hybrid DFT (HSE06) predicts that a P interstitial defect in rhombohedral barium titanium oxide has a nearest-neighbour P–O distance, charge state +5 of 1.51 Å, a nearest-neighbour P–O distance, charge state +3 of 1.54 Å, a nearest-neighbour P–O distance, charge state +2 of 1.56 Å and a nearest-neighbour P–O distance, charge state -1 of 1.61 Å.